Simulation summary

Compound, Space group, Case, Functional, Remark, Defect formation enthalpy ΔH_f [eV]
Hf3Ti3Ge2Si, P31m, "neutral Ti vacancy, 27-atom cell, from the pure elements", r2SCAN meta-GGA, -, 3.2
Pt3Ag3Te8, R-3m, "neutral Pt interstitial, 28-atom cell, from the pure elements", HSE06 hybrid DFT, doubtful: it includes the strain energy of another functional's geometry, -0.4
MgAg3, C2/m, "neutral Mg-on-Ag antisite (site 3 of 3), 32-atom cell, Ag-rich", HSE06 hybrid DFT, doubtful: it includes the strain energy of another functional's geometry, 0.6
monoclinic HfSnS₂Te₂, "Cm, No. 8", "neutral tin vacancy (V_Sn) (next to 4 S and 2 Te), relative to the pure elements, supercell of 36 atoms", r2SCAN meta-GGA, doubtful: a reported test of magnetic order or of stability may not show what is said of it, 1.7
monoclinic Ga₂Te₅ (digallium pentatelluride), "C2/m, No. 12", "neutral tellurium vacancy (V_Te) (4-fold site), Te-rich limit, 35-atom supercell", r²SCAN+D3(BJ), -, 1.6
tetragonal intermetallic Sr₄Mg₃Al, "P4/mmm, No. 123", "neutral magnesium-on-strontium antisite (Mg_Sr) (8-fold site), relative to the pure elements, supercell of 32 atoms", DFT-LDA, doubtful: it includes the strain energy of another functional's geometry, 0.8
cubic intermetallic Ba₃Ca, "Fm3̄m, No. 225", "neutral calcium vacancy (V_Ca), Ba-rich limit, 32-atom supercell", DFT (PBEsol), -, 1.1
Pd3Au7, C2/m, "neutral Pd vacancy (next to 12 Au), 30-atom cell, Au-rich", PET-MAD-S 1.6 (machine-learned potential), -, 0.6
Cd5S4Se, I-4, "neutral Cd vacancy (next to 4 S), 30-atom cell, from the pure elements", r2SCAN meta-GGA, -, 4.6
monoclinic CdZn₇SeTe₇, "Pm, No. 6", "neutral tellurium vacancy (V_Te) (site 1 of 7), relative to the pure elements, supercell of 32 atoms", DFT (PBEsol), -, 3.3
YFe4Ni8, C2/m, "neutral Ni vacancy (14-fold site), 26-atom cell, from the pure elements", HSE06 hybrid DFT, doubtful: it includes the strain energy of another functional's geometry, 2.1
brownmillerite-type Sr₂MnGaO₅, -, "neutral copper interstitial (Cuᵢ), relative to the pure elements, supercell of 36 atoms", r2SCAN meta-GGA, -, 2.1
rhombohedral SnGe₉Si₆, "R3m, No. 160", "neutral tin-on-silicon antisite (Sn_Si) (site 5 of 6), relative to the pure elements, supercell of 48 atoms", optB86b-vdW, doubtful: it includes the strain energy of another functional's geometry, 0.3
orthorhombic intermetallic Au₈Ag₃Ga₂, "Cmmm, No. 65", "neutral interstitial gold (Auᵢ), relative to the pure elements, supercell of 26 atoms", DFT (PBEsol), -, -0.4
cubic intermetallic V₂MoCo, "Fm3̄m, No. 225", "neutral molybdenum vacancy (Vac_Mo), relative to the pure elements, supercell of 32 atoms", MACE-MPA-0 (machine-learned potential), -, 2.0
monoclinic Al₂O₃ (aluminum oxide), "Pm, No. 6", "neutral aluminum vacancy (V_Al) (site 5 of 6), Al-rich limit, 30-atom supercell", HSE06 hybrid DFT, -, 12.4